Calculated properties

| Formula | System | Functional | Remark | CBM depth below vacuum [eV] |
|---|---|---|---|---|
| ScAlCl₆ | two-dimensional crystal, +0.75% biaxial strain in its plane | DFT-r2SCAN | - | 4.11 |
| MoSeTe | sheet | rSCAN | doubtful | 3.70 |
| Ge₂SeTe | two-dimensional crystal, -0.75% biaxial strain in its plane | DFT-HSE06 | - | 3.24 |
| InGaSSe | two-dimensional crystal, +1.5% biaxial strain in its plane | DFT (LDA) | - | 4.08 |
| CdBr₂ (cadmium bromide) | two-dimensional crystal, on the lattice of CdCl2 | DFT (LDA) | - | 3.85 |
| Sn₂GeSe₆ | two-dimensional crystal, -0.5% biaxial strain in its plane | PBEsol+D3(BJ) | - | 5.36 |
| HfZrTi₂Se₈ | two-dimensional crystal | TASK | - | 5.20 |
| PbFI | two-dimensional crystal | DFT-HSE06 | - | 3.98 |
| Sn₃S₄Se₂ | two-dimensional crystal | DFT (LDA) | - | 5.54 |
| Pb₂SeTe | two-dimensional crystal | DFT-HSE06 | doubtful | 3.23 |
| AgF (silver fluoride) | two-dimensional crystal | DFT-r2SCAN | - | 5.36 |
| MgCl₂ (magnesium chloride) | two-dimensional crystal | DFT-HSE06 | - | 1.74 |
| SnMoS₄ | two-dimensional crystal, +0.8% biaxial strain in its plane | DFT-r2SCAN | - | 5.91 |
| AlSe | sheet, -2% biaxial strain in its plane | DFT-PBEsol | - | 4.02 |
| Sb₂S₃ (antimony trisulfide) | two-dimensional crystal | TPSS | - | 4.07 |
| CdI2 | sheet | DFT-HSE06 | - | 3.56 |